formula & space group & system & method & remark & result \\
\hline
[Cu(H$_2$O)$_6$]²⁺ + C$_6$H$_{18}$N$_4$ = [Cu(C$_6$H$_{18}$N$_4$)(H$_2$O)]²⁺ + 5 H$_2$O (aqueous) & - & ligand, in any protonation state: triethylenetetramine & PBE0-D3(BJ)/SMD//B3LYP-D4 with no outer waters & the same calculation in ωB97M-V/SMD missed its lab check; the method's mean absolute error on like measurements is 10.0 log units & log₁₀ K$_{bind}$ (25 °C) 40.3 \\
amorphous In-Ga-Zn-O (In:Ga:Zn = 1:1:2) & - & O atom (bonded to 1 In, 1 Ga and 2 Zn; 3.28 Å from the defect) at an O vacancy with one H 2.1 Å away (charge -1; as H on metal; the missing O was bonded to 1 Ga and 3 Zn; the metals nearest to the vacant site are Ga at 1.5 Å, Zn at 1.7 Å, Zn at 1.8 Å, Zn at 2.0 Å and Zn at 3.3 Å) & HSE06 on r2SCAN geometries & such values missed their lab check; a learned potential made the glass; it may ionize in a larger cell; metals trap two of the electrons, and in HSE06 such forms are almost never as stable as charge +1 & ¹⁷O quadrupole coupling C_Q (eQV_zz/h) 2.66 MHz \\
diamond cubic Si & Fd$\bar{3}$m & gold-sulfur pair (Au$_{\mathrm{Si}}$–S$_{\mathrm{Si}}$), in its lowest form at each charge & HSE06 hybrid DFT & - & change in defect formation energy at -1.5% volumetric strain under hydrostatic deformation, charge state -1, Fermi level at the VBM 13 meV; change in defect formation energy at +1.5% volumetric strain under hydrostatic deformation, charge state -1, Fermi level at the VBM -20 meV; ΔE$_{form}$ (-1% strain, uniaxial stress ∥ [110], q = -1, E$_F$ at VBM, most stable orientation) -75 meV; ΔE$_{form}$ (+1% strain, uniaxial stress ∥ [110], q = -1, E$_F$ at VBM, most stable orientation) -52 meV \\
*SiH(CH$_3$)$_2$ → *Si(CH$_3$)$_2$ + *H over Pt(111) & - & - & RPBE//rev-vdW-DF2 & no saddle was found on the path; the top lies below the separated reactants or products & E$_{max}$(proposed path) − E(adsorbed reactant) -0.01 eV \\
intermediate in the aqueous cleavage of the Sn-O bond of Sn(CH3)2(OH)-OSn(OH)2CH3 (a cluster model of a tin-oxo resist) by HCl & - & 3 further explicit waters, etchant at 1 mol/L, its parts already together, a path on which the metal first binds the new group; at this point: with the bond whole and a new group other than water on the metal & ωB97M-V/SMD//B3LYP-D4 & - & Sn-O Wiberg bond order (bond to the leaving group) 0.32; intrinsic atomic orbital (IAO) charge on the Sn center 1.64 e; q$_{IAO}$(leaving O) -0.88 e; Sn–Cl Wiberg index for the newly created bond 0.48 \\
indium gallium zinc oxide (InGaZnO$_4$) & P2/m & gallium-vacancy pair (Ga$_{\mathrm{Zn}}$–Va$_{\mathrm{Zn}}$), with its cations ordered, net spin 1 μB at charge +2 and 0 μB at charge +1 & r2SCAN meta-GGA & one charge is never the lowest (negative U); from an extrapolated curve; such barriers missed their lab check, and real ones can be far lower & classical e⁻ capture barrier (CCD curve crossing, q$_{initial}$ = +2) 0.03 eV; Marcus barrier for electron capture in charge state +2 0.07 eV; classical hole-capture energy barrier from the crossing of the configuration-coordinate curves, initial charge +1 0.24 eV; E$_b$ (Marcus), hole capture, q = +1 0.25 eV \\
diamond (C) & - & aluminum–vacancy pair (Al$_{\mathrm{C}}$–Va$_{\mathrm{C}}$), charge -2, spin 1/2, about C2h symmetry, nucleus: C with 4 C at 1.53 to 1.55 Å, 2.44 Å from the atom with the most spin, mean of 4 alike & DD-PBE0 on HSE06 geometries & - & ¹³C Fermi contact term a 8.84 MHz; anisotropic ¹³C HFC A$_{aniso}$ (A∥ = A$_{iso}$ + 2A_aniso) 1.87 MHz; spin density integrated over the atom's Voronoi cell 0.013 electrons \\
the gas-phase protolysis ZrCl2I2 + HI → ZrClI3 + HCl & - & - & transition-state theory with Eckart tunneling on ωB97M-V//ωB97X-D3(BJ) & this method missed its lab check on rates & decadic logarithm of the fraction of reactive collisions in the infinite-pressure limit at 100 °C -10.3; decadic logarithm of the fraction of reactive collisions in the infinite-pressure limit at 200 °C -8.9; decadic logarithm of the fraction of reactive collisions in the infinite-pressure limit at 300 °C -8.1; decadic logarithm of the fraction of reactive collisions in the infinite-pressure limit at 400 °C -7.4 \\
reaction SiHCl$_3$* → SiHCl$_2$* + Cl* on Ni-terminated δ-Ni$_2$Si(100) (axes b < a < c) precovered with 5.7 CO per nm² & - & 1.05 nm² cell & harmonic transition-state theory on rev-vdW-DF2 & this method missed its lab check on clean surfaces' barriers; the saddle has no imaginary mode on a rigid slab; the layer rearranges into a higher form than its reference, and a lower one may exist; the barrier may be too low, as DFT didn't follow the whole path & log10 of the unblocked reaction probability per gas-surface encounter at 300 °C (no blocking by the layer) -3.6 \\
reactant complex of the gas-phase abstraction Ir(Me-amd)(CO)2 + H → Ir(CH3NC(CH2)NCH3)(CO)2 + H2 & - & doublet; Me-amd: N,N'-dimethylacetamidinate & r2SCAN-D4//ωB97X-D3(BJ) & not checked against measurements & ΔH_298 with respect to the isolated reactants -148.4 kJ mol⁻¹ \\
alpha-Al$_2$O$_3$ & - & carbon-carbon pair (C$_{\mathrm{O}}$–C$_{\mathrm{O}}$), charge -1, spin 1/2, about C1 symmetry, nucleus: Al with 3 O at 1.79 to 1.84 Å and 2 C at 1.93 to 1.95 Å, 1.95 Å from the atom with the most spin & r2SCAN on HSE06 geometries & - & aluminum-27 nuclear quadrupole coupling eQV_zz/h -12.2 MHz; spin density integrated over the atom's Voronoi cell 0.093 electrons \\
Si$_{0.5}$Ge$_{0.5}$(100) with every Si–Ge dimer saturated by OH (on Si) and H (on Ge), adjacent dimers in a row oppositely oriented & - & C atom (in C2H5; bonded to 3 H and C) of reacted AlEt3 (split into C4H11AlO (with OH from the slab, with no bond to the surface) and C2H5 (on Si)), coverage 0.82 per nm² & HSE06 ΔSCF on r2SCAN+rVV10 geometries & its lab check passed, but had no case like this; one random arrangement of the alloy; other products may be lower & E$_B$(C 1s) (adsorbate-free surface E$_{vac}$ = 0, calibrated to one experimental line) 289.17 eV \\
amorphous In-Ga-Zn-O (In:Ga:Zn = 1:4:1) & - & O atom (bonded to 2 In, 1 Ga and 1 Zn at 1.96 to 2.17 Å), defect-free, quenched sample 4 & LAK on r2SCAN geometries & such values missed their lab check; a learned potential made the glass & ¹⁷O quadrupole coupling C_Q (eQV_zz/h) -1.37 MHz \\
amorphous In-Ga-Zn-O (In:Ga:Zn = 1:3:2) & - & Zn atom (bonded to 4 O; 3.45 Å from the defect) at interstitial H (charge +1; as a hydroxyl; nearest metals Zn at 2.4 Å, In at 2.5 Å, Zn at 2.6 Å, Ga at 2.8 Å and Zn at 3.5 Å) & r2SCAN meta-GGA & such values missed their lab check; a learned potential made the glass & electric quadrupole interaction constant C_Q(⁶⁷Zn) 12.8 MHz; electric field gradient asymmetry parameter 0.58 \\
zinc-blende ZnSe & - & - & r2SCAN meta-GGA & - & shortest Se–Zn distance around Se (×4) 2.45 angstrom; force constant k of the Se–Zn stretch (4 nearest Zn atoms) 3.9 eV/Å² \\
rutile MgF$_2$ & - & silver at an interstitial site (Ag$_{\mathrm{i}}$), with the pure elements as reservoirs & HSE06 hybrid DFT & a lower state may be missing; the guest may have taken a host atom's site; not checked against measurements & E$_{form}$ (E$_F$ at midgap) 4.18 eV; defect charge state q (E$_F$ at midgap) 1 e; formation energy E$_f$ of the defect with charge +2 for a Fermi level at the top of the valence band -2.73 eV; formation energy E$_f$ of the defect with charge +1 for a Fermi level at the top of the valence band -0.55 eV; formation energy E$_f$ of the defect with charge -1 for a Fermi level at the top of the valence band 14.22 eV \\
amorphous In-Ga-Zn-O (In:Ga:Zn = 3:2:1) & - & Ga atom (with a share of the trapped electrons; neighbours O at 1.89, 1.90 and 1.90 Å; nearest metal Zn at 2.65 Å; 2.68 Å from the defect) at interstitial H (charge -1; as a hydroxyl; nearest metals In at 2.6 Å, In at 2.6 Å, Ga at 2.7 Å, In at 2.7 Å and Ga at 3.0 Å) & HSE06 ΔSCF on r2SCAN geometries & not checked against measurements; a learned potential made the glass; it may ionize in a larger cell; metals trap two of the electrons, and in HSE06 such forms are almost never as stable as charge +1; without the cell's charged background, about 0.2 eV higher per unit of positive charge & Ga 2p core-level binding energy shift relative to the Ga average in the defect-free film -1.56 eV \\
2H-AlN & - & boron-silicon pair (B$_{\mathrm{Al}}$–Si$_{\mathrm{Al}}$), charge -1, C1 symmetry & RPBE at r2SCAN's lattice & - & shortest Si–N bond length at the defect 1.694 angstrom; ⟨d(B–N)⟩ over 3 N neighbors of the defect B 1.655 angstrom \\
gas-phase ligand-exchange reaction InHF$_2$ + AlH$_3$ → InH$_2$F + AlH$_2$F & - & - & PW6B95-D3(BJ)//ωB97X-D3(BJ) & not checked against measurements & heat of reaction ΔH at 298 K -133.2 kJ mol⁻¹ \\
wurtzite GaN & - & phosphorus-vacancy pair (P$_{\mathrm{N}}$–Va$_{\mathrm{N}}$), net spin 1 μB at charge 0 and 0 μB at charge -1 & HSE06 hybrid DFT & - & configuration-coordinate difference ΔQ between the q = 0 and q = -1 equilibrium geometries 2.57 amu^½ Å; maximum ionic displacement between the 0 and -1 charge states 0.16 angstrom \\
one Ta interstitial in carbon-doped oxide (SiCOH) with one in four bridges being CH$_2$ & - & charge 0, mean over cells & r2SCAN meta-GGA & the glass is a bond-switching model & Bader net charge q$_B$ of Ta at the initial site of the migration path 1.92 e; M$_{tot}$ at the migration IS 1 μB; nearest-neighbour distance of Ta in the initial state of migration 1.81 angstrom; deformation energy of the glass, initial site of the hop 10.31 eV \\
wurtzite ZnO & P63mc & Ru on Zn's site, charge 0, spin 2, about Cs symmetry, nucleus: Zn with 4 O at 1.96 to 1.98 Å, 3.13 Å from the atom with the most spin, mean of 2 alike & r2SCAN on HSE06 geometries & - & ⁶⁷Zn quadrupolar coupling constant C$_Q$ 6.52 MHz; spin density integrated over the atom's Voronoi cell 0.007 electrons \\
aqueous cleavage of the Ti-O bond of Ti(OH)$_3$-OSi(OH)$_3$ (a cluster model of a silicate of Ti) by acid hydrolysis with H$_3$O⁺ & - & 3 further explicit waters, etchant at 1 mol/L, hydrolysis & r2SCAN-D4/SMD//B3LYP-D4 & this method missed its lab check; the metal has fewer neighbors than in many solids, so may react far more easily than its film; the metal may hold too few waters; ωB97M-V's barriers on metals are below measured ones; forms with a further bridge, which can be much lower, were left out & Δ‡G at 25 °C (greatest increase from the reactants or any preceding local minimum) 31.6 kJ mol⁻¹; base-10 logarithm of the per-bond Eyring rate in s⁻¹ at 25 °C and an etchant concentration of 1 mol L⁻¹ 7.3 \\
gaseous Al(iPr) & - & name: isopropylaluminium & binary-encounter-Bethe (BEB) theory on G0W0 levels//ωB97X-D3(BJ) & not checked against measurements & Maxwellian electron-impact ionization rate coefficient at T$_e$ = 2 eV 9.9e-16 m³/s; Maxwellian electron-impact ionization rate coefficient at T$_e$ = 3 eV 5.4e-15 m³/s; Maxwellian electron-impact ionization rate coefficient at T$_e$ = 5 eV 2.6e-14 m³/s; Maxwellian electron-impact ionization rate coefficient at T$_e$ = 10 eV 1.1e-13 m³/s \\
reaction MoH2(Cp)* → MoH(Cp)* + H* on Si-terminated Mo5Si3(110) & - & - & RPBE//rev-vdW-DF2 & - & activation energy from the adsorbed reactant 0.04 eV \\
gaseous RuH2(PF3)4 & - & name: dihydridotetrakis(trifluorophosphine)ruthenium & G0W0@ωB97X-D3(BJ)//ωB97X-D3(BJ) & not checked against measurements & electron binding energy of occupied level 7, numbered downward from the highest with degenerate levels taken together 16.2 eV; electron binding energy of occupied level 8, numbered downward from the highest with degenerate levels taken together 16.7 eV; electron binding energy of occupied level 9, numbered downward from the highest with degenerate levels taken together 17.8 eV; electron binding energy of occupied level 10, numbered downward from the highest with degenerate levels taken together 18.9 eV; electron binding energy of occupied level 11, numbered downward from the highest with degenerate levels taken together 19.7 eV; electron binding energy of occupied level 12, numbered downward from the highest with degenerate levels taken together 19.8 eV \\
CuAu-ordered GaAlAs2 & P-4m2 & interstitial Fe, an ordered alloy, in the growth that favours it most, with chemical potentials relative to the elements of 0 eV for Fe & r2SCAN with HSE06 band edges & a lower state may be missing; the defect may not keep this charge in a larger cell; not checked against measurements & formation energy E$_f$ of the defect with charge -1 for a Fermi level at the top of the valence band 4.87 eV \\
amorphous In-Ga-Zn-O (In:Ga:Zn = 5:1:6) & - & O atom (of those within 4 Å) whose 1s level changes most at an O vacancy holding one H (charge -1; with two electrons trapped on metals) & LAK ΔSCF on r2SCAN geometries & not checked against measurements; a learned potential made the glass; without the cell's charged background, about 0.2 eV higher per unit of positive charge; most sites may ionize in a larger cell; some sites aren't minima in HSE06; some sites include a lasting rearrangement of the glass; most sites are probably less stable than at charge +1 & mean O 1s core-level binding-energy shift over 28 sites (relative to the O mean in the defect-free film) -0.32 eV; O 1s chemical shift with respect to the average O 1s binding energy in the defect-free film, lowest of 28 sites -1.40 eV; highest O 1s core-level shift among 28 sites, relative to the mean O 1s binding energy of the defect-free film 0.76 eV \\
O out-diffusion at the Al/Ni-terminated NiAl(110) surface & - & the most weakly bound atom of an adsorbed layer of 5.7 O atoms/nm² (4 per cell), with the others left on the surface, from its most stable site 2.15 to 4.3 Å deep to that up to 2.15 Å deep & BEEF-vdW on rescaled rev-vdW-DF2 geometries & not checked against measurements; not the effective barrier, as the route passes a lower minimum that would trap the atom & energy of the saddle point relative to the starting site, without zero-point energy 0.26 eV \\
bare GaAs(110) slab & - & etch step *GaCl + HCl(g) → *GaCl-Cl + H (on 1 As), where Cl is shared with Ga (HCl splitting its H-Cl bond; once the site has reacted with 1 HCl), 1.35 nm² cell & r2SCAN+rVV10 & the molecule first splits at other atoms; the saddle covers only a later part of the step; charges from the smooth valence density & transition-state Bader charge summed over all atoms of the incoming gas -0.84 e \\
gallium zinc oxide (amorphous, 1 Ga per 1 Zn) & - & H atom (neighbours Ga at 1.62 Å (which has 3 O), Ga at 2.10 Å (4 O); nearest O at 2.53 and 2.68 Å) at an O vacancy holding one H (charge +1; as H on metal; the missing O was bonded to 2 Ga and 2 Zn; nearest metals Ga at 1.8 Å, Ga at 2.1 Å, Zn at 2.4 Å, Zn at 2.4 Å and Zn at 3.5 Å) & r2SCAN meta-GGA & such values missed their lab check, which had only other elements; a learned potential made the glass & quadrupolar coupling C_Q(²H) 0.074 MHz; electric field gradient asymmetry parameter 0.03 \\
niobium silicide (NbSi$_2$) & P6$_2$22 & vacancy-mediated migration of copper, on Nb's site, paired with a vacancy of Nb, rich limits set by the pure elements or spontaneous vacancies, ignoring other compounds & PBEsol on r2SCAN geometries & the same calculation in r2SCAN missed its lab check; an upper bound; diffusion in real samples may be far faster & diffusion activation energy at the equilibrium vacancy concentration under Nb-rich conditions 8.25 eV; diffusion activation energy at the equilibrium vacancy concentration under Si-rich conditions 6.28 eV \\